Computed values

formula & space group & theory & MLIP-predicted c-axis CTE at 300 K [10⁻⁶/K] \\
\hline
orthorhombic Zr$_{4}$O & Cmce & a learned potential, quasi-harmonic to first order, on a structure that the potential relaxed and DFT didn't & 8.8 \\
In5Al7O18 & P-31m & a learned potential, quasi-harmonic to first order, on a structure that the potential relaxed and DFT didn't & 3.4 \\